Simulation summary

DFT (r2SCAN) gives a substitutional Te atom next to a substitutional B atom (Te_Si–B_Si) in diamond cubic Si (charge 0, Cs but nearly C3v symmetry, local vibrational mode: the 2nd highest of 2) (remark: a nearby empty level may soften the modes too much) a harmonic wavenumber of 637 cm-1, a harmonic vibrational frequency (64-site supercell, single k-point) of 620 cm-1, a mode wavenumber in the harmonic approximation (defect B as B-10 rather than B-11) of 662 cm-1 and an ω_harm (²⁸Si → ³⁰Si at one Si 2.08 Å from defect B) of 635 cm-1.
DFT (PBEsol) predicts that the band of the O-H stretch of weakly hydrogen-bonded OH bonded to Si (2 modes per cell) at the reacting site before the step O-H* + Mo(NtBu)2(NMe2)2 → O-Mo(NtBu)2(NMe2)* + HNMe2 on α-cristobalite SiO2(101) with a single-silanol density of 4.9 nm⁻² (in-plane cell area of 1.6 nm²) (remark: such values missed their lab check in r2SCAN+rVV10) has an intensity-weighted band centre (harmonic) of 3492 cm-1.